Computed values

r2SCAN+rVV10 run on Ni2Sc2Te5 (space group R-3m) finished: maximum magnetic moment on an individual atom = 0.50 Bohr magnetons, magnetisation μ0M = 0.00 T, absolute spin polarisation at the Fermi level = 0.00 %, E(lowest non-FM order) − E(FM) = -7 meV per magnetic atom
r2SCAN+U run on CaCu3SnTc3O12 (space group Pmmn) (remark: the magnetic order is undecided) finished: maximum magnetic moment on an individual atom = 1.55 Bohr magnetons, magnetisation μ0M = 0.03 T, E(lowest non-FM order) − E(FM) = -171 meV per magnetic atom
HSE06 hybrid DFT run on Fe2GaO4 (space group P4_122) finished: maximum magnetic moment on an individual atom = 3.81 Bohr magnetons, magnetisation μ0M = 0.16 T, E(lowest non-FM order) − E(FM) = -126 meV per magnetic atom; vs expt.: Fe2GaO4 (spinel, Fd-3m): saturation moment per atom 0.679 μB (quenched)
r2SCAN+U run on BeNiScO4 (space group Pnma) (remark: the magnetic order is undecided) finished: maximum magnetic moment on an individual atom = 0.97 Bohr magnetons, magnetisation μ0M = 0.17 T, E(lowest non-FM order) − E(FM) = 1.8 meV per magnetic atom